Simulation summary

We ran r2SCAN+U on MnGeF₆ (space group P2₁/c) and found that its Weiss temperature θ_W is -13 K.
When Rb₄OsO₄ (rubidium osmium oxide) (space group I4/m) is calculated with r²SCAN, the Weiss temperature θ_W is -18 K.
When ZnWF6 (space group R-3) is calculated with r2SCAN+U, the Weiss temperature θ_W is -1.0 K.
When CoAl2F9 (space group C2/m) is calculated with r2SCAN+U, the Weiss temperature θ_W is -18 K.
We ran r2SCAN+U on MnAs2O6 (space group P-31m) and found that its Weiss temperature θ_W is -22 K.
We ran r2SCAN+U on hexagonal cesium nickel trifluoride (space group P6₃/mmc) and found that its Weiss temperature θ_W is 23 K. Measurements on it find a Curie-Weiss temperature of 17 K (fit 46-300 K with Van Vleck term, isotropic, Curie-Faraday susceptibility).
When C₁₀H₁₂MnN₂O₈S₂ (space group P2₁/c) is calculated with r2SCAN+rVV10, the Weiss temperature θ_W is 0.50 K.
When KBaCrO4 (space group Pnma) is calculated with r2SCAN+U, the Weiss temperature θ_W is 2.8 K.